First-principles data

Crystal  Symmetry  Functional  Remark  Energy of mixing from Mo3CAs and Mo3CP in the Cmcm structure [meV/atom]
Mo6C2AsP  Amm2  TM  doubtful: it includes the strain energy of another functional's geometry  8.392